When orthorhombic intermetallic LaZrCu (001) (space group Cmcm) (t_film = 4.9 Å) is calculated with HSE06, the work function is 3.08 eV.
When a (001)-oriented surface of monoclinic PdAgF4 (palladium silver fluoride) (space group P21/c) (t_film = 5.6 Å) is calculated with r2SCAN+SOC, the work function is 7.15 eV.
We ran LDA on the (110) surface of V4Cr5 (space group I4/mmm) (12.2 Å film) and found that its work function is 5.08 eV.
When a (100)-oriented surface of tetragonal YRuSi (yttrium ruthenium silicide) (space group P4/nmm) (t_film = 10.4 Å) is calculated with PBEsol, the work function is 3.80 eV.